Calculated properties

cubic diamond (C), carbon self-interstitial neighboring sulfur on a lattice site, charge +1, spin 1/2, about C1 symmetry, nucleus: C with 4 C at 1.51 to 1.56 Å, 2.26 Å from the atom with the most spin by DD-PBE0 on HSE06 geometries -> carbon-13 contact hyperfine coupling 37.9 MHz, axial component b of the carbon-13 hyperfine tensor (A∥ = a + 2b) 3.65 MHz, Voronoi atomic spin population ρ 0.032 electrons
4H-SiC in P6_3mc, oxygen interstitial defect neighboring a substitutional scandium impurity at the silicon site, 4H polytype, charge 0, spin 1/2, on the quasi-cubic site of Si, about Cs symmetry, nucleus: C with 3 Si at 1.82 to 1.84 Å and 1 Sc at 2.11 Å, 3.18 Å from the atom with the most spin by DD-PBE0 on HSE06 geometries -> carbon-13 contact hyperfine coupling 4.70 MHz, axial component b of the carbon-13 hyperfine tensor (A∥ = a + 2b) 3.76 MHz, Voronoi atomic spin population ρ 0.032 electrons